Computed values

Hf3Se4Te2 (space group C2/m), -4.5% biaxial strain in the (100) plane | rVV10 | lowest zone-center optical phonon frequency (negative if imaginary): 37.35 cm⁻¹